Crystal & Space group & Functional & Remark & Bulk modulus B0 [GPa] & experimental value \\
\hline
NaLi3H8O4Cl4 & C2/m & SevenNet-0 (machine-learned potential) & - & 24 & - \\
GaInSb2 & P3m1 & PBE & - & 41 & - \\
CsCl-type TaW & - & PET-MAD-S 1.6 (machine-learned potential) & - & 187 & - \\
Ti5NbN6 & P-3m1 & GFN1-xTB (tight binding) & - & 237 & - \\
ZnCd3Te2Se2 & Fmm2 & Stillinger-Weber (force field) & - & 52 & - \\
ScIn2Al3N6 & Cm & PBE & - & 156 & - \\
rock-salt LiCl & Fm-3m & PET-OMat-S (machine-learned potential) & - & 32 & bulk modulus 31.8 GPa (adiabatic) \\
HfSn2S6 & C2/m & PET-OMAD-S+D3(BJ) (machine-learned potential) & - & 42 & - \\
Hg4SeTe2S & Pm & PBEsol & - & 47 & - \\
Ru2GeSi & P21 & PBE & - & 187 & - \\
Cs3RbBa4I12 & Pm & PET-MAD-S 1.6 (machine-learned potential) & - & 12 & - \\
Cs4BaNa7 & P-3m1 & MACE-MPA-0 (machine-learned potential) & - & 3 & - \\
Ag6Al5InO12 & P-31m & MACE-MPA-0 (machine-learned potential) & - & 152 & - \\
diamond (C) & - & SevenNet-0 (machine-learned potential) & - & 392 & bulk modulus 420 GPa (diamond, single crystal) \\
RuCoSi2 & P21 & PET-OMat-S (machine-learned potential) & - & 204 & - \\
Co4NiCu & Cm & EAM (force field) & - & 172 & - \\
zinc-blende SiGe & F-43m & LDA & - & 86 & - \\
GaSb & - & LDA & - & 55 & bulk modulus 56.14 GPa (298 K, isothermal) \\
Cd3ZnTeSe3 & R3m & PBEsol & - & 53 & - \\
TiW3Al2C2 & P3m1 & PBEsol & - & 200 & - \\
ZrTiSi2 & P21/m & MACE-MPA-0 (machine-learned potential) & - & 150 & - \\
NaZnH3 & Pm-3m & PBE & - & 50 & - \\
Fe2SSe & P4mm & PBE+D3(BJ) & doubtful & 51 & - \\